Simulation summary

[r²SCAN+rVV10] vitreous LaAlO3, one H2O molecule, at rest in the lowest-energy site of one cell, centered 2.4 Å from the nearest atom of the pristine glass, shortest contact H–O 1.48 Å (remark: a learned potential made the glass; for the intact gas, which may also react with the glass): ω_harm of the guest (highest mode, fixed host) = 3050 cm-1, harmonic vibrational frequency of the guest's 2nd highest mode with the glass atoms frozen = 2300 cm-1, 3rd largest harmonic wavenumber of the guest species with the host immobilized = 1550 cm-1, 4th highest harmonic frequency of the guest (host atoms fixed) = 1090 cm-1, 5th highest harmonic frequency of the guest (host atoms fixed) = 980 cm-1, 6th highest harmonic frequency of the guest (host atoms fixed) = 960 cm-1
[r²SCAN+rVV10] vitreous TiSi2O6, one CO2 molecule, at one cell's bottleneck, in a ring of 3 Ti, 5 Si and 8 O atoms, centred 2.22 Å from the nearest atom of the undisturbed glass, closest contact O to O 2.50 Å, at the transition state (remark: a learned potential made the glass; bonds of the glass change; for the intact gas, which may also react with the glass; counted from a lower form of the glass): ω_harm of the guest (highest mode, fixed host) = 2440 cm-1, harmonic vibrational frequency of the guest's 2nd highest mode with the glass atoms frozen = 1370 cm-1, 3rd largest harmonic wavenumber of the guest species with the host immobilized = 620 cm-1, 4th highest harmonic frequency of the guest (host atoms fixed) = 610 cm-1, 5th highest harmonic frequency of the guest (host atoms fixed) = 310 cm-1, 6th highest harmonic frequency of the guest (host atoms fixed) = 240 cm-1
[r²SCAN+rVV10] vitreous GeS2, one Ne atom, at the TS, bottleneck of one cell, d(center–nearest atom) = 2.5 Å in the unperturbed host, guest–host d_min = 2.80 Å for Ne···S (remark: a learned potential made the glass; the top is approximate, as no saddle converged): ω_harm of the guest (highest mode, fixed host) = 200 cm-1, harmonic vibrational frequency of the guest's 2nd highest mode with the glass atoms frozen = 150 cm-1
[r²SCAN+rVV10] a-SiCN:H (21 at.% H, Si46N32C26H28), one Kr atom, at one cell's bottleneck, in a ring of 10 Si, 7 C and 3 N atoms, centred 1.73 Å from the nearest atom of the undisturbed glass, closest contact Kr to H 2.34 Å, at the transition state (remark: the glass is a bond-switching model): ω_harm of the guest (highest mode, fixed host) = 170 cm-1, harmonic vibrational frequency of the guest's 2nd highest mode with the glass atoms frozen = 60 cm-1
[r²SCAN+rVV10] amorphous Ta3N5, one He atom, at one cell's lowest site, centred 2.6 Å from the nearest atom of the undisturbed glass, closest contact He to N 2.61 Å, at rest (remark: a learned potential made the glass): ω_harm of the guest (highest mode, fixed host) = 350 cm-1, harmonic vibrational frequency of the guest's 2nd highest mode with the glass atoms frozen = 260 cm-1, 3rd largest harmonic wavenumber of the guest species with the host immobilized = 200 cm-1
[r²SCAN+rVV10] vitreous MgSiO3, one H2O molecule, at one cell's bottleneck, in a ring of 1 Mg, 4 Si and 5 O atoms, centred 1.8 Å from the nearest atom of the undisturbed glass, closest contact H to O 1.57 Å, at the transition state (remark: a learned potential made the glass; bonds of the glass change; for the intact gas, which may also react with the glass; a lower path may be missing): 7th highest harmonic frequency of the guest (host atoms fixed) = 490 cm-1, 8th highest harmonic frequency of the guest (host atoms fixed) = 420 cm-1
[r²SCAN+rVV10] SiOₓ glass (x = 1.75, simulated as Si40O70), one NH3 molecule, at one cell's bottleneck, in a ring of 7 Si and 7 O atoms, centred 1.78 Å from the nearest atom of the undisturbed glass, closest contact N to Si 1.93 Å, at the transition state (remark: the glass is a bond-switching model): ω_harm of the guest (highest mode, fixed host) = 3530 cm-1, harmonic vibrational frequency of the guest's 2nd highest mode with the glass atoms frozen = 3480 cm-1, 3rd largest harmonic wavenumber of the guest species with the host immobilized = 3400 cm-1, 4th highest harmonic frequency of the guest (host atoms fixed) = 1630 cm-1, 5th highest harmonic frequency of the guest (host atoms fixed) = 1620 cm-1, 6th highest harmonic frequency of the guest (host atoms fixed) = 1320 cm-1
[r²SCAN+rVV10] vitreous Hf2Si2O5N2, one He atom, at one cell's bottleneck, in a ring of 2 Hf, 6 Si, 1 N and 7 O atoms, centred 1.97 Å from the nearest atom of the undisturbed glass, closest contact He to O 2.19 Å, at the transition state (remark: a learned potential made the glass): ω_harm of the guest (highest mode, fixed host) = 590 cm-1, harmonic vibrational frequency of the guest's 2nd highest mode with the glass atoms frozen = 360 cm-1
[r²SCAN+rVV10] hydrogenated silicon-rich silicon nitride (SRN, a-SiN:H, H atomic fraction 13%) represented by Si52N56H16, one He atom, at rest in the lowest-energy site of one cell, centered 2.15 Å from the nearest atom of the pristine glass, shortest contact He–H 2.19 Å (remark: the glass is a bond-switching model): ω_harm of the guest (highest mode, fixed host) = 200 cm-1, harmonic vibrational frequency of the guest's 2nd highest mode with the glass atoms frozen = 150 cm-1, 3rd largest harmonic wavenumber of the guest species with the host immobilized = 100 cm-1
[r²SCAN+rVV10] amorphous Y2Si2O7, one H2O molecule, at one cell's bottleneck, in a ring of 4 Y, 3 Si and 7 O atoms, centred 1.3 Å from the nearest atom of the undisturbed glass, closest contact H to O 1.39 Å, at the transition state (remark: a learned potential made the glass; bonds of the glass change; for the intact gas, which may also react with the glass; one of the path's saddles is unconfirmed, so the barrier may be too low; a lower path may be missing; the top is approximate, as no saddle converged): 7th highest harmonic frequency of the guest (host atoms fixed) = 460 cm-1, 8th highest harmonic frequency of the guest (host atoms fixed) = 220 cm-1
[r²SCAN+rVV10] vitreous GeSe2, one Xe atom, at one cell's bottleneck, in a ring of 10 Ge and 10 Se atoms, centred 2.48 Å from the nearest atom of the undisturbed glass, closest contact Xe to Se 3.20 Å, at the transition state (remark: a learned potential made the glass; the top is approximate, as no saddle converged): ω_harm of the guest (highest mode, fixed host) = 90 cm-1, harmonic vibrational frequency of the guest's 2nd highest mode with the glass atoms frozen = 70 cm-1
[r²SCAN+rVV10] amorphous ZrSiO4, one Kr atom, at one cell's lowest site, centred 1.82 Å from the nearest atom of the undisturbed glass, closest contact Kr to O 2.80 Å, at rest (remark: a learned potential made the glass; bonds of the glass change): ω_harm of the guest (highest mode, fixed host) = 130 cm-1, harmonic vibrational frequency of the guest's 2nd highest mode with the glass atoms frozen = 70 cm-1, 3rd largest harmonic wavenumber of the guest species with the host immobilized = 50 cm-1
[r²SCAN+rVV10] SiOₓ glass (x = 1.5, simulated as Si44O66), one triplet O2 molecule, at one cell's bottleneck, in a ring of 10 Si and 9 O atoms, centred 2.49 Å from the nearest atom of the undisturbed glass, closest contact O to O 2.65 Å, at the transition state (remark: the glass is a bond-switching model; the search can miss sites where the gas takes an electron or reacts): ω_harm of the guest (highest mode, fixed host) = 1640 cm-1, harmonic vibrational frequency of the guest's 2nd highest mode with the glass atoms frozen = 170 cm-1, 3rd largest harmonic wavenumber of the guest species with the host immobilized = 170 cm-1, 4th highest harmonic frequency of the guest (host atoms fixed) = 160 cm-1, 5th highest harmonic frequency of the guest (host atoms fixed) = 100 cm-1
[r²SCAN+rVV10] vitreous Na2Si2O5, one triplet O2 molecule, at one cell's bottleneck, in a ring of 4 Na, 2 Si and 6 O atoms, centred 1.42 Å from the nearest atom of the undisturbed glass, closest contact O to O 2.56 Å, at the transition state (remark: a learned potential made the glass; bonds of the glass change; the search can miss sites where the gas takes an electron or reacts): ω_harm of the guest (highest mode, fixed host) = 1620 cm-1, harmonic vibrational frequency of the guest's 2nd highest mode with the glass atoms frozen = 210 cm-1, 3rd largest harmonic wavenumber of the guest species with the host immobilized = 170 cm-1, 4th highest harmonic frequency of the guest (host atoms fixed) = 140 cm-1, 5th highest harmonic frequency of the guest (host atoms fixed) = 120 cm-1
[r²SCAN+rVV10] vitreous As2Se3, one Ar atom, at one cell's bottleneck, in a ring of 6 As and 5 Se atoms, centred 2.1 Å from the nearest atom of the undisturbed glass, closest contact Ar to As 3.09 Å, at the transition state (remark: a learned potential made the glass; the top is approximate, as no saddle converged): ω_harm of the guest (highest mode, fixed host) = 180 cm-1, harmonic vibrational frequency of the guest's 2nd highest mode with the glass atoms frozen = 160 cm-1
[r²SCAN+rVV10] carbon-doped oxide (SiCOH) with one CH3 per Si (amorphous Si22C22O33H66 model), one NO molecule, at rest in the lowest-energy site of one cell, centered 2.16 Å from the nearest atom of the pristine glass, shortest contact N–H 2.45 Å (remark: the glass is a bond-switching model; the search can miss sites where the gas takes an electron or reacts): ω_harm of the guest (highest mode, fixed host) = 1980 cm-1, harmonic vibrational frequency of the guest's 2nd highest mode with the glass atoms frozen = 120 cm-1, 3rd largest harmonic wavenumber of the guest species with the host immobilized = 80 cm-1, 4th highest harmonic frequency of the guest (host atoms fixed) = 80 cm-1, 5th highest harmonic frequency of the guest (host atoms fixed) = 70 cm-1, 6th highest harmonic frequency of the guest (host atoms fixed) = 50 cm-1
[r²SCAN+rVV10] amorphous HfAl2O5, one Ne atom, at one cell's bottleneck, centred 1.75 Å from the nearest atom of the undisturbed glass, closest contact Ne to Al 2.02 Å, at the transition state (remark: a learned potential made the glass; bonds of the glass change; what the saddle joins is unconfirmed; the barrier is only a lower bound for its path): ω_harm of the guest (highest mode, fixed host) = 480 cm-1, harmonic vibrational frequency of the guest's 2nd highest mode with the glass atoms frozen = 300 cm-1
[r²SCAN+rVV10] vitreous Nb2O5, one N2 molecule, at rest in the lowest-energy site of one cell, centered 2.73 Å from the nearest atom of the pristine glass, shortest contact N–O 2.66 Å (remark: a learned potential made the glass): ω_harm of the guest (highest mode, fixed host) = 2480 cm-1, harmonic vibrational frequency of the guest's 2nd highest mode with the glass atoms frozen = 230 cm-1, 3rd largest harmonic wavenumber of the guest species with the host immobilized = 210 cm-1, 4th highest harmonic frequency of the guest (host atoms fixed) = 170 cm-1, 5th highest harmonic frequency of the guest (host atoms fixed) = 140 cm-1, 6th highest harmonic frequency of the guest (host atoms fixed) = 120 cm-1
[r²SCAN+rVV10] porous organosilicate glass (SiCOH) with two methyl groups to three Si (modelled as Si27C18O45H54), one NO molecule, at one cell's bottleneck, centred 3.03 Å from the nearest atom of the undisturbed glass, closest contact O to H 2.99 Å, at the transition state (remark: the glass is a bond-switching model; the search can miss sites where the gas takes an electron or reacts; a lower path may be missing; the top is approximate, as no saddle converged): ω_harm of the guest (highest mode, fixed host) = 1990 cm-1, harmonic vibrational frequency of the guest's 2nd highest mode with the glass atoms frozen = 60 cm-1, 3rd largest harmonic wavenumber of the guest species with the host immobilized = 50 cm-1, 4th highest harmonic frequency of the guest (host atoms fixed) = 40 cm-1